Simulation summary

## trigonal InGaP2 in #156, neutral Ga-on-In antisite defect (site 3 of 3), 36-site supercell, all Δμ = 0 relative to the elemental phases
PET-OMat-S (machine-learned potential) results
formation energy: -0.5 eV

## trigonal YScInN3 in #156, neutral missing In atom, 24-site supercell, all Δμ = 0 relative to the elemental phases
PET-OMat-S (machine-learned potential) results
formation energy: 4.6 eV

## orthorhombic aluminium arsenide in #44, neutral As-on-Al antisite defect, 32-atom supercell at -1.6% equibiaxial strain parallel to (110), Al-rich growth conditions
PBEsol results
formation energy: 3.1 eV

## rhombohedral Mg5Pb in #155, neutral missing Mg atom (next to 9 Mg and 3 Pb), 24-atom supercell, Mg-rich conditions
PBE+D3(BJ) results
remark: doubtful: it includes the strain energy of another functional's geometry
formation energy: 0.6 eV

## hafnium(IV) sulfide, neutral missing S atom in a sheet, 36-atom supercell, S-rich conditions
PBE results
formation energy: 3.3 eV

## tetragonal ZrCuSiP in #129, neutral native P interstitial, 32-site supercell, all Δμ = 0 relative to the elemental phases
PBEsol results
formation energy: 3.4 eV

## Sc5InN6 in P2/m, neutral In-on-Sc antisite (site 2 of 3), 24-atom cell, from the pure elements
PBEsol results
formation energy: 4.7 eV

## monoclinic In5Ga2P7 in #8, neutral Ga-on-P antisite defect (site 2 of 4), 28-site supercell, all Δμ = 0 relative to the elemental phases
PET-OMat-S (machine-learned potential) results
formation energy: 2.0 eV

## trigonal PbSiGe2 in #156, neutral Si-on-Ge antisite defect (next to 3 Ge and 1 Pb), 32-site supercell, all Δμ = 0 relative to the elemental phases
PBEsol results
remark: doubtful
formation energy: 0.2 eV

## orthorhombic Ta5Ge3 in #69, neutral missing Ta atom (11-fold site), 32-atom supercell, Ta-rich conditions
r2SCAN results
remark: doubtful: it includes the strain energy of another functional's geometry
formation energy: 2.3 eV

## orthorhombic ditantalum pentoxide in #55, neutral missing O atom (site 1 of 3), 28-atom supercell, Ta-rich conditions
PBE results
remark: doubtful: it includes the strain energy of another functional's geometry
formation energy: 2.0 eV

## CuZnS2 in P3m1, neutral Cu-on-Zn antisite, under +2% of biaxial strain in the (0001) plane, 36-atom cell, from the pure elements
PET-MAD-S 1.6 (machine-learned potential) results
formation energy: 1.5 eV

## monoclinic InGaAl2N4 in #8, neutral missing Ga atom (site 1 of 2), 32-site supercell, all Δμ = 0 relative to the elemental phases
r2SCAN results
remark: doubtful: it includes the strain energy of another functional's geometry
formation energy: 7.3 eV

## W2MoS6, neutral missing S atom (next to 2 Mo and 1 W) in a sheet, 27-site supercell, all Δμ = 0 relative to the elemental phases
PBE results
remark: doubtful: it includes the strain energy of another functional's geometry
formation energy: 2.6 eV

## monoclinic CsSrGa4H4 in #10, neutral missing H atom (site 2 of 2), 40-site supercell, all Δμ = 0 relative to the elemental phases
SevenNet-0 (machine-learned potential) results
formation energy: 0.5 eV

## InGa3Se2S2 in P3m1, neutral Ga-on-In antisite, 32-atom cell, from the pure elements
PET-OMat-S+D3(BJ) (machine-learned potential) results
formation energy: -0.3 eV

## rhombohedral LaGdH6 in #166, neutral La-on-Gd antisite defect, 32-site supercell, all Δμ = 0 relative to the elemental phases
PBE results
formation energy: -0.1 eV

## monoclinic Ta3GeSi5 in #5, neutral Si-on-Ta antisite defect (10-fold site), 27-site supercell, all Δμ = 0 relative to the elemental phases
PBE results
formation energy: 4.0 eV

## delta-tungsten mononitride, neutral interstitial B atom, 36-atom supercell, W-rich conditions
r2SCAN results
remark: doubtful: it includes the strain energy of another functional's geometry
formation energy: 3.1 eV

## trigonal MgCdTe2 in #156, neutral missing Mg atom, 36-site supercell, all Δμ = 0 relative to the elemental phases
PBE results
remark: doubtful: it includes the strain energy of another functional's geometry
formation energy: 3.5 eV

## rhombohedral Si4CGe3 in #160, neutral missing Ge atom (site 2 of 3), 32-site supercell, all Δμ = 0 relative to the elemental phases
r2SCAN results
formation energy: 3.1 eV

## Hf3TaSi8 in C222, neutral Ta-on-Hf antisite (next to 4 Hf and 10 Si), 24-atom cell, from the pure elements
LDA results
remark: doubtful: it includes the strain energy of another functional's geometry
formation energy: 0.4 eV

## KLiTe in P4/nmm, neutral Te vacancy, under +1.5% of biaxial strain in the (001) plane, 24-atom cell, from the pure elements
rSCAN results
remark: doubtful: it includes the strain energy of another functional's geometry
formation energy: 4.5 eV

## trigonal MgZn5Se3Te3 in #156, neutral Mg-on-Te antisite defect (next to 3 Mg and 1 Zn), 36-site supercell, all Δμ = 0 relative to the elemental phases
PET-OMat-S (machine-learned potential) results
formation energy: 3.6 eV